Simulation summary

Formula, Case, Theory, Remark, Result
gas-phase reaction TiCl3(NMe2) → TiCl3 + NMe2, -, a collision-limit estimate on ωB97M-V//PBE0-D3(BJ), "not checked against measurements; unsure, as CCSD(T) disagrees", log10 of an upper bound on the high-pressure rate constant in s⁻¹ at 400 °C -2.4
gas-phase reaction Ta(CF3)F4 → Ta(CF3)F3 + F, -, a collision-limit estimate on ωB97M(2)//PBE0-D3(BJ), not checked against measurements, log10 of an upper bound on the high-pressure rate constant in s⁻¹ at 200 °C -46.1; log10 of an upper bound on the high-pressure rate constant in s⁻¹ at 300 °C -35.1; log10 of an upper bound on the high-pressure rate constant in s⁻¹ at 400 °C -27.4
the gas-phase reaction GaMe2(CF3) → GaMe2 + CF3, -, a collision-limit estimate on CCSD(T)//PBE0-D3(BJ), not checked against measurements, log10 of an upper bound on the high-pressure rate constant in s⁻¹ at 200 °C -17.3; log10 of an upper bound on the high-pressure rate constant in s⁻¹ at 300 °C -11.0; log10 of an upper bound on the high-pressure rate constant in s⁻¹ at 400 °C -6.7
gas-phase reaction Ru(Me-amd)2(CO)2 → Ru(Me-amd)(CO)2 + Me-amd, "Me-amd: N,N'-dimethylacetamidinato", a collision-limit estimate on r2SCAN-D4//PBE0-D3(BJ), not checked against measurements, log10 of an upper bound on the high-pressure rate constant in s⁻¹ at 400 °C -1.1
the gas-phase reaction Ti(iBu)(OMe)3 → Ti(OMe)3 + iBu, -, a collision-limit estimate on ωB97M-V//PBE0-D3(BJ), not checked against measurements, log10 of an upper bound on the high-pressure rate constant in s⁻¹ at 200 °C -3.2; log10 of an upper bound on the high-pressure rate constant in s⁻¹ at 300 °C 1.1; log10 of an upper bound on the high-pressure rate constant in s⁻¹ at 400 °C 4.0
gas-phase reaction [GaCl2(OAc)]2 → 2 GaCl2(OAc), -, a collision-limit estimate on r2SCAN-D4//PBE0-D3(BJ), not checked against measurements, log10 of an upper bound on the high-pressure rate constant in s⁻¹ at 200 °C 8.1; log10 of an upper bound on the high-pressure rate constant in s⁻¹ at 300 °C 10.1; log10 of an upper bound on the high-pressure rate constant in s⁻¹ at 400 °C 11.5
the gas-phase reaction Rh(allyl)3 → Rh(allyl)2 + allyl, -, a collision-limit estimate on CCSD(T)//PBE0-D3(BJ), not checked against measurements; the program warned about an electronic state, log10 of an upper bound on the high-pressure rate constant in s⁻¹ at 300 °C -0.9